acetylacetone (enol) adsorbed on Si(110), with one H on each top Si atom, coverage 0.80 per nm², reacted: C5H9O2 (with H from the surface, on Si), 1 C-H bond opened and 1 C-H bond formed
functional: r2SCAN+rVV10
remark: not checked against measurements; other products may be lower
ΔE_ads, reactive, from the gas phase (exothermic < 0): -1.05 eV

atomic F adsorbed on amorphous SiO2 with 2.1 OSiMe3 and 2.1 OH per nm², coverage 0.69 per nm², reacted: on 1 Si, CH3 came loose from the slab, and in the surface 1 Si-C bond opened
functional: ωB97M-V//r2SCAN+rVV10
remark: not checked against measurements; one small patch, and a learned potential made the glass; the surface is metastable, as it has a lower form; other products may be lower
ΔE_ads, reactive, from the gas phase (exothermic < 0): -3.06 eV

HCOOH adsorbed on hydroxylated bixbyite Y2O3(111), with 3.1 bridging OH per nm², coverage 0.52 per nm², reacted: split into CHO2 (on Y) and H (on O), 1 O-H bond opened
functional: ωB97M-V//r2SCAN+rVV10
remark: not checked against measurements; other products may be lower
ΔE_ads, reactive, from the gas phase (exothermic < 0): -2.83 eV

SiHCl3 adsorbed on bare RuAl(110), coverage 1.00 per nm², reacted: split into SiCl2 (on Ru), H (on Ru) and Cl (on Al and Ru), 1 Si-H and 1 Si-Cl bonds opened
functional: r2SCAN+rVV10
remark: this method missed its lab check; other products may be lower
ΔE_ads, reactive, from the gas phase (exothermic < 0): -3.54 eV

ZnMe2 adsorbed on fluorinated bixbyite In2O3(111), with 10.1 F per nm², coverage 0.56 per nm², reacted: split into ZnCH3 (on F) and CH3 (on O), 1 Zn-C bond opened
functional: r2SCAN+rVV10
remark: not checked against measurements; electrons probably enter the slab's conduction band, so it's sensitive to the cell and method; one of several forms of this termination; other products may be lower
ΔE_ads, reactive, from the gas phase (exothermic < 0): -1.78 eV

MeOH adsorbed on bare β-Si3N4(0001), coverage 0.67 per nm², reacted: split into CH3O (on Si) and H (on N), 1 O-H bond opened
functional: r2SCAN+rVV10
remark: not checked against measurements; the surface is metastable, as it has a lower form
ΔE_ads, reactive, from the gas phase (exothermic < 0): -3.98 eV

SiH3Cl adsorbed on the hydroxylated monoclinic HfO2 (-111) surface (2.3 terminal OH/nm² and 2.3 bridging OH/nm²), coverage 0.76 per nm², reacted: split into SiH3 (on Hf and O) and Cl (on Hf), 1 Si-Cl bond opened
functional: rev-vdW-DF2//r2SCAN+rVV10
remark: not checked against measurements; other products may be lower
ΔE_ads, reactive, from the gas phase (exothermic < 0): -1.47 eV

COS adsorbed on Ru(0001), with a quarter layer of O in hcp hollows (2×2), coverage 0.99 per nm², reacted: split into CO (on Ru) and S (on Ru), 1 S-C bond opened
functional: rev-vdW-DF2
remark: not checked against measurements; other products may be lower
ΔE_ads, reactive, from the gas phase (exothermic < 0): -3.53 eV

trimethyl(pyrrolidino)silane adsorbed on hydroxylated anatase TiO2(001), with 4.7 terminal OH per nm², coverage 0.78 per nm², reacted: SiC7H18N (with H from the surface, unbound)
functional: r2SCAN+rVV10
remark: not checked against measurements; the real surface's reconstruction is left out; other products may be lower
ΔE_ads, reactive, from the gas phase (exothermic < 0): -1.46 eV

adsorbed N2H4 on the O-terminated TiN(111) surface, where O fully occupies the next N layer and every third O carries one H, coverage 1.08 per nm², reacted: N2H5 (with H from the surface, unbound)
functional: r2SCAN+rVV10
remark: not checked against measurements; an idealized termination; other products may be lower
ΔE_ads, reactive, from the gas phase (exothermic < 0): -0.96 eV

GaMe3 adsorbed on Si0.5Ge0.5(100)-(2×1), with one Cl on each dimer atom, coverage 0.82 per nm², reacted: split into GaC2H6Cl (with Cl from the surface, on Cl) and CH3 (on Ge), 1 Ga-C bond opened
functional: r2SCAN+rVV10
remark: not checked against measurements; one random arrangement of the alloy; other products may be lower
ΔE_ads, reactive, from the gas phase (exothermic < 0): -1.34 eV

SiCl4 on clean Ge(100)-p(2×2) with buckled dimers, coverage 0.78 per nm², reacted: split into SiCl3 (on Ge) and Cl (on Ge), 1 Si-Cl bond opened
functional: HSE06-D3//r2SCAN+rVV10
remark: the same calculation in r2SCAN+rVV10 missed its lab check; other products may be lower
ΔE_ads, reactive, from the gas phase (exothermic < 0): -2.00 eV

Ta(NMe2)5 adsorbed on amorphous Al2O3 with 7.2 OH per nm², coverage 0.45 per nm², reacted: TaC10H31N5 (with H from the surface, on O)
functional: r2SCAN+rVV10
remark: not checked against measurements; one small patch, and a learned potential made the glass; the surface is metastable, as it has a lower form; other products may be lower
ΔE_ads, reactive, from the gas phase (exothermic < 0): -1.97 eV

AlEt3 adsorbed on bare Mo(110), coverage 0.89 per nm², reacted: split into AlC4H10 (on Mo) and C2H5 (on Mo), 1 Al-C bond opened
functional: rev-vdW-DF2
remark: the same calculation in r2SCAN+rVV10 missed its lab check; counts from the monomer, though the vapour can be largely dimers; other products may be lower
ΔE_ads, reactive, from the gas phase (exothermic < 0): -2.77 eV

adsorbed Si2H6 on bare Pt(111), coverage 0.94 per nm², reacted: split into 2 × SiH (on Pt) and 4 × H (on Pt), 4 Si-H and 1 Si-Si bonds opened
functional: rev-vdW-DF2
remark: the same calculation in r2SCAN+rVV10 missed its lab check
ΔE_ads, reactive, from the gas phase (exothermic < 0): -5.61 eV